Simulation summary

Formula  Space group  Method  CBM effective mass [m0]
NaHgBiS4  I-4  DFT-r2SCAN  0.49